Calculated properties

formula & symmetry & theory & result & experimental value \\
\hline
KYMn$_{2}$O$_{6}$ & Pmc2$_{1}$ & r2SCAN meta-GGA & atomic volume 10.5 Å3/atom & - \\
LaNiSn$_{3}$ & Pm$\bar{3}$m & r2SCAN meta-GGA & ΔH$_{f}$ -0.23 eV atom⁻¹ & - \\
Ba4InNbO8 & P4/nmm & HSE06 hybrid DFT & calculated band-gap energy 4.16 eV & - \\
barium iodate (Ba(IO$_{3}$)$_{2}$) & R3 & DFT (PBE) & magnetization M 0.00 Bohr magnetons per atom & - \\
Tl$_{2}$HgO$_{2}$ & C2/m & r²SCAN+rVV10, harmonic & r2SCAN wavenumber of the lowest Γ-point optical phonon (negative when imaginary) 46 1/cm; r2SCAN maximum zone-center phonon frequency without the nonanalytic correction 578 1/cm; lowest cell-doubling phonon frequency (r2SCAN, negative if imaginary) 20 1/cm; r2SCAN most negative phonon frequency (0 if no imaginary modes) 0 1/cm; highest lattice vibrational frequency from the r2SCAN meta-GGA 643 1/cm; avg. phonon freq. (DFT, r2SCAN) 187 1/cm & - \\
Cs$_{3}$CdBr$_{5}$ & I4/mcm & DFT (PBE) & calculated density 3.84 g/cm³; energy above the lowest-energy combination of other phases 4 meV per atom; cohesive energy per atom 2.62 eV atom⁻¹ & - \\
iron sesquioxide (Fe$_{2}$O$_{3}$) & P$\bar{3}$1c & HSE06 hybrid DFT & calculated band-gap energy 3.08 eV & Fe2O3 (phase not stated): band gap 2.2 eV (bulk) \\
KMnCrF$_{6}$ & F$\bar{4}$3m & DFT (PBE) & maximum local magnetic moment 4.11 μ_B; saturation magnetisation μ_0M_s 0.70 T; energy gain of the FM state over the most stable alternative spin configuration 14 meV per magnetic atom & - \\
Li2BaMg(PO4)2 & P-3 & HSE06 hybrid DFT & calculated band-gap energy 7.86 eV & - \\
CeNi2Ga7 & Cmcm & r2SCAN meta-GGA & atomic volume 17.1 Å3/atom & - \\
Bi2CuO2I3 & P4/nmm & r²SCAN+rVV10 & magnetization M 0.00 Bohr magnetons per atom & - \\
Lu$_{2}$NpSc$_{2}$Pt$_{5}$ & Cmcm & r2SCAN meta-GGA & calculated density 13.51 g/cm³; energy above the lowest-energy combination of other phases 29 meV per atom; cohesive energy per atom 6.21 eV atom⁻¹; total density of states (TDOS) at E$_{F}$ 0.62 per eV per atom & - \\